DFT results

Calculations on Fe8N (I4/mmm) (double counting: fixed, kelvin: 600) with PBEsol+DMFT at 600 K with a fixed double counting yield a magnetic-ion contribution to the states at the poorer edge of the DMFT gap (0 if there is no gap or a wide band sets it) of 0.0 % and a mean persistent Fe moment (DMFT) of 1.8 μ_B.
Calculations on B2CoHfO6 (R-3) (double counting: following, kelvin: 1200) with PBEsol+DMFT at 1200 K yield a magnetic-ion contribution to the states at the poorer edge of the DMFT gap (0 if there is no gap or a wide band sets it) of 5 %.
Calculations on Na3NiO3 (Cmc2_1) (double counting: following, kelvin: 600) with PBEsol+DMFT at 600 K yield a magnetic-ion contribution to the states at the poorer edge of the DMFT gap (0 if there is no gap or a wide band sets it) of 69 %.
Calculations on CrGe2O6 (P4_2/mnm) (double counting: following, kelvin: 1200) with PBEsol+DMFT at 1200 K yield a magnetic-ion contribution to the states at the poorer edge of the DMFT gap (0 if there is no gap or a wide band sets it) of 74 %.